r2SCAN with spin-orbit coupling predicts that As3BiGa4 (P-43m) has a signed inversion gap at the r2SCAN level (positive if normal, negative if inverted) of -0.29 eV.
DD-r2SCANH predicts that zinc-blende BeS (F-43m) has a smallest vertical gap relative to the band gap Eg, both from DD-r2SCANH of 2.79 eV.
DFT-r2SCAN gives HfRhSn (P-62c) a formation energy of -0.77 eV atom⁻¹.
r2SCAN+rVV10 predicts that Ag4Se3Tl (P4/mmm) has a photon-energy span of the hyperbolic band of 0.00 eV, a C* of 6, a lightness in CIE L*a*b* colour space of 62, an a* (CIE 1976 L*a*b*) of 1, a yellowness (b*) of 6 and a minimum plasma frequency over polarization directions of 1.34 eV.
HSE06, on the structure from r2SCAN+U, of the electrons alone, at long wavelengths predicts that VO (Pmmn) has an index of refraction calculated with HSE06 of 2.349 and a HSE06 birefringence of 0.113.
r2SCAN+U gives O14Pb5Ti5 (P1) a K0 of 59 GPa.
DFT-r2SCAN gives HfN5Sc4 (Immm) a shear modulus G of 179 GPa and a Young's modulus of 424 GPa.
an optimally tuned hybrid (PBE-based) predicts that Ca2Nb2O7 (Fd-3m) has a tuned percentage of short-range HF exchange of 31.5 % and a position variance ⟨r²⟩ − ⟨r⟩² of the tuning Wannier function of 1.16 Å².